Simulation summary

BaFe2Se4 (space group I422) | r²SCAN | calculated density 4.77 g cm⁻³ | E_coh 4.10 eV/atom
Li4MnO3 (space group P63/mmc) | r2SCAN+U | net magnetization 0.00 μB/atom